[r²SCAN+U shifted to the HSE06 gap] monoclinic Cu1 Fe1 O8 P2 Rb1 (space group P2_1/c): refractive index n (λ → ∞) = 1.73, optical permittivity ε_opt = 3.00, n(589 nm) = 1.77, Δn(λ → ∞) = 0.088, birefringence at a wavelength of 589 nm = 0.102, Abbe number Vd = 28
[r2SCAN] orthorhombic Al1 Fe6 Ge1 (space group Cmmm): Fermi-level DOS projected onto Fe 3d orbitals (per eV per Fe atom) = 0.37, Fermi-level DOS projected onto Al 3p orbitals (per eV per Al atom) = 0.23, Fermi-level DOS projected onto Ge 4s orbitals (per eV per Ge atom) = 0.020, Fermi-level DOS projected onto Ge 4p orbitals (per eV per Ge atom) = 0.39
[r2SCAN] monoclinic Ir3 Sr2 Zn2 (space group C2/m): Fermi-level density of states = 0.31 per eV per atom
[r²SCAN+rVV10] tetragonal At4 Au2 Cd1 (space group I-42m): nearest-neighbour Au–At distance = 2.86 Å, nearest-neighbour Cd–At distance = 2.91 Å
[r2SCAN] tetragonal Ba2 Pd1 Si3 Zn4 (space group P-4m2): average interband ε₂ between 800 and 2500 nm = 20
[r2SCAN] orthorhombic I1 Li1 O3 (space group Pna2_1): ∂Eg/∂p = -15.5 meV/GPa, calculated volumetric deformation potential of the energy gap = 0.51 eV, calculated volume deformation potential of the minimum direct band gap = 0.52 eV, B = 33.3 GPa; vs experiment: I1 Li1 O3 (P63): bulk modulus = 33.5 GPa
[r²SCAN+rVV10] orthorhombic Ba1 Li1 S3 Sb1 (space group Pbam): nearest-neighbour Li–S distance = 2.38 Å, nearest-neighbour Sb–S distance = 2.44 Å, nearest-neighbour Ba–S distance = 3.08 Å
[GW (G₀W₀@r²SCAN)] tetragonal In2 Si1 Te1 (space group I-42d): calculated band-gap energy = 1.2 eV
[r2SCAN] orthorhombic Au1 Mn3 Pt4 (space group Pmmm): net spin moment = 0.6 Bohr magnetons per atom
[r2SCAN] hexagonal Cu1 Ga3 Nb2 (space group P6_3/mmc): absolute value of eQV_zz/h at the copper nucleus = 11.4 MHz, Cu NQR frequency ν_NQR (highest line) = 5.70 MHz, Vzz(Ga) = -3.84 ×10²¹ V/m², EFG asymmetry parameter η at the Ga site = 0.79, absolute value of eQV_zz/h at the gallium nucleus = 15.9 MHz, Ga NQR frequency ν_NQR (highest line) = 8.72 MHz
[r2SCAN] Hf4In5Al2 (space group P2/m): unscreened Drude plasma frequency ħω_p = 2.88 eV, smallest principal value of unscreened ħω_p = 1.85 eV, lowest plasmon energy = 14.42 eV, solar energy absorption of an opaque layer = 44 %, luminous transmittance of a 10 nm thick film = 18 %, spectral width of the hyperbolic regime = 0.00 eV
[r2SCAN] Mg2Pd5ZnSi2 (space group P4/mbm): interband imaginary permittivity ε″ at 3 eV = 9.3, interband imaginary permittivity ε″ at 5 eV = 5.4